Computed values

At the DFT (r2SCAN) level, Co₂Mg₂Sc₇ (Imm2) shows a calculated bandgap energy of 0.0 eV.